Crystal & Case & Theory & Remark & Result \\
\hline
an isolated pair of neutral P and As atoms & lowest electronic state found, head-on collision, by centre-of-mass energy & scalar-relativistic LDA & not checked against measurements & distance of closest approach at 1000 eV 0.4975 Å; distance of closest approach at 3000 eV 0.3282 Å \\
Ti + Au system (two neutral atoms in free space) & lowest state found, impact parameter b = 0, vs. E$_{cm}$ & scalar-relativistic ωB97M-V & not checked against measurements & distance of closest approach at 1000 eV 0.641 Å; distance of closest approach at 3000 eV 0.4569 Å \\
an isolated pair of neutral Ga and Ba atoms & lowest electronic state found, head-on collision, by centre-of-mass energy & scalar-relativistic MP2 & not checked against measurements & distance of closest approach at 1 eV 2.364 Å; distance of closest approach at 3 eV 2.127 Å; distance of closest approach at 10 eV 1.792 Å; distance of closest approach at 30 eV 1.485 Å; distance of closest approach at 100 eV 1.160 Å; distance of closest approach at 300 eV 0.901 Å \\
Sc + Tl system (two neutral atoms in free space) & lowest state found, impact parameter b = 0, vs. E$_{cm}$ & scalar-relativistic Hartree-Fock & not checked against measurements & distance of closest approach at 300 eV 0.889 Å; distance of closest approach at 1000 eV 0.647 Å; distance of closest approach at 3000 eV 0.4574 Å \\
He + Ga system (two neutral atoms in free space) & lowest state found, impact parameter b = 0, vs. E$_{cm}$ & scalar-relativistic CCSD(T) & not checked against measurements & distance of closest approach at 1 eV 1.741 Å; distance of closest approach at 3 eV 1.386 Å; distance of closest approach at 10 eV 1.063 Å; distance of closest approach at 30 eV 0.817 Å; distance of closest approach at 100 eV 0.569 Å; distance of closest approach at 300 eV 0.3747 Å \\
B + Ir system (two neutral atoms in free space) & lowest state found, impact parameter b = 0, vs. E$_{cm}$ & scalar-relativistic PBE0 & not checked against measurements & distance of closest approach at 1000 eV 0.4206 Å; distance of closest approach at 3000 eV 0.2754 Å \\
an isolated pair of neutral B and Zr atoms & lowest electronic state found, head-on collision, by centre-of-mass energy & scalar-relativistic MP2 & not checked against measurements & distance of closest approach at 1000 eV 0.3759 Å; distance of closest approach at 3000 eV 0.2303 Å \\
an isolated pair of neutral Fe and Kr atoms & lowest electronic state found, head-on collision, by centre-of-mass energy & scalar-relativistic MP2 & not checked against measurements; less sure, as one determinant describes the pair poorly & distance of closest approach at 1 eV 2.348 Å; distance of closest approach at 3 eV 1.910 Å \\
Sr + Xe system (two neutral atoms in free space) & lowest state found, impact parameter b = 0, vs. E$_{cm}$ & scalar-relativistic ωB97M-V & not checked against measurements & distance of closest approach at 1 eV 2.845 Å; distance of closest approach at 3 eV 2.446 Å; distance of closest approach at 10 eV 2.043 Å; distance of closest approach at 30 eV 1.683 Å; distance of closest approach at 100 eV 1.295 Å; distance of closest approach at 300 eV 0.975 Å \\
B + Si system (two neutral atoms in free space) & lowest state found, impact parameter b = 0, vs. E$_{cm}$ & scalar-relativistic ωB97M-V & not checked against measurements & distance of closest approach at 1000 eV 0.2683 Å; distance of closest approach at 3000 eV 0.1447 Å \\
H + Au system (two neutral atoms in free space) & lowest state found, impact parameter b = 0, vs. E$_{cm}$ & scalar-relativistic CCSD(T) & not checked against measurements & distance of closest approach at 1000 eV 0.226 Å; distance of closest approach at 3000 eV 0.1319 Å \\
N + K system (two neutral atoms in free space) & lowest state found, impact parameter b = 0, vs. E$_{cm}$ & scalar-relativistic MP2 & not checked against measurements & distance of closest approach at 1 eV 1.801 Å; distance of closest approach at 3 eV 1.548 Å; distance of closest approach at 10 eV 1.190 Å; distance of closest approach at 30 eV 0.961 Å; distance of closest approach at 100 eV 0.742 Å; distance of closest approach at 300 eV 0.542 Å \\
an isolated pair of neutral Co and Xe atoms & lowest electronic state found, head-on collision, by centre-of-mass energy & scalar-relativistic r2SCAN & not checked against measurements; r2SCAN's free Co atom has a configuration that isn't the lowest in CCSD(T) & distance of closest approach at 1 eV 2.162 Å; distance of closest approach at 3 eV 1.917 Å; distance of closest approach at 10 eV 1.636 Å; distance of closest approach at 30 eV 1.382 Å; distance of closest approach at 100 eV 1.099 Å \\
an isolated pair of neutral B and Pb atoms & lowest electronic state found, head-on collision, by centre-of-mass energy & scalar-relativistic LDA & not checked against measurements; lacks spin-orbit coupling, which matters here & distance of closest approach at 1 eV 1.596 Å; distance of closest approach at 3 eV 1.516 Å; distance of closest approach at 10 eV 1.349 Å; distance of closest approach at 30 eV 1.131 Å; distance of closest approach at 100 eV 0.869 Å \\
an isolated pair of neutral Cr and Nb atoms & lowest electronic state found, head-on collision, by centre-of-mass energy & scalar-relativistic ωB97M-V & not checked against measurements & distance of closest approach at 1 eV 1.619 Å; distance of closest approach at 3 eV 1.512 Å; distance of closest approach at 10 eV 1.368 Å; distance of closest approach at 30 eV 1.204 Å; distance of closest approach at 100 eV 0.992 Å; distance of closest approach at 300 eV 0.796 Å \\
Cl + Os system (two neutral atoms in free space) & lowest state found, impact parameter b = 0, vs. E$_{cm}$ & scalar-relativistic LDA & not checked against measurements; lacks spin-orbit coupling, which matters here & distance of closest approach at 1 eV 1.634 Å; distance of closest approach at 3 eV 1.582 Å; distance of closest approach at 10 eV 1.462 Å; distance of closest approach at 30 eV 1.283 Å; distance of closest approach at 100 eV 1.048 Å \\
an isolated pair of neutral N and Mn atoms & lowest electronic state found, head-on collision, by centre-of-mass energy & scalar-relativistic PBE0 & not checked against measurements & distance of closest approach at 1 eV 1.258 Å; distance of closest approach at 3 eV 1.190 Å; distance of closest approach at 10 eV 1.062 Å; distance of closest approach at 30 eV 0.900 Å; distance of closest approach at 100 eV 0.708 Å; distance of closest approach at 300 eV 0.538 Å \\
Tc + Lu system (two neutral atoms in free space) & lowest state found, impact parameter b = 0, vs. E$_{cm}$ & scalar-relativistic LDA & not checked against measurements & distance of closest approach at 1 eV 1.677 Å; distance of closest approach at 3 eV 1.623 Å; distance of closest approach at 10 eV 1.507 Å; distance of closest approach at 30 eV 1.348 Å; distance of closest approach at 100 eV 1.131 Å; distance of closest approach at 300 eV 0.923 Å \\
C + Na system (two neutral atoms in free space) & lowest state found, impact parameter b = 0, vs. E$_{cm}$ & scalar-relativistic MP2 & not checked against measurements & distance of closest approach at 1 eV 1.580 Å; distance of closest approach at 3 eV 1.464 Å; distance of closest approach at 10 eV 1.186 Å; distance of closest approach at 30 eV 0.878 Å; distance of closest approach at 100 eV 0.620 Å; distance of closest approach at 300 eV 0.4348 Å \\
an isolated pair of neutral Lu and Bi atoms & lowest electronic state found, head-on collision, by centre-of-mass energy & scalar-relativistic Hartree-Fock & not checked against measurements & distance of closest approach at 300 eV 1.032 Å; distance of closest approach at 1000 eV 0.781 Å; distance of closest approach at 3000 eV 0.589 Å \\
Cr + I system (two neutral atoms in free space) & lowest state found, impact parameter b = 0, vs. E$_{cm}$ & scalar-relativistic PBE0 & not checked against measurements & distance of closest approach at 1000 eV 0.616 Å; distance of closest approach at 3000 eV 0.4378 Å \\
O + Kr system (two neutral atoms in free space) & lowest state found, impact parameter b = 0, vs. E$_{cm}$ & scalar-relativistic CCSD(T) & not checked against measurements & distance of closest approach at 1 eV 2.112 Å; distance of closest approach at 3 eV 1.499 Å; distance of closest approach at 10 eV 1.265 Å; distance of closest approach at 30 eV 1.065 Å; distance of closest approach at 100 eV 0.845 Å; distance of closest approach at 300 eV 0.635 Å \\
K + Tc system (two neutral atoms in free space) & lowest state found, impact parameter b = 0, vs. E$_{cm}$ & scalar-relativistic PBE0 & not checked against measurements & distance of closest approach at 1000 eV 0.567 Å; distance of closest approach at 3000 eV 0.3882 Å \\
Ar + Cu system (two neutral atoms in free space) & lowest state found, impact parameter b = 0, vs. E$_{cm}$ & scalar-relativistic LDA & not checked against measurements & distance of closest approach at 1 eV 1.822 Å; distance of closest approach at 3 eV 1.639 Å; distance of closest approach at 10 eV 1.411 Å; distance of closest approach at 30 eV 1.182 Å; distance of closest approach at 100 eV 0.913 Å; distance of closest approach at 300 eV 0.698 Å \\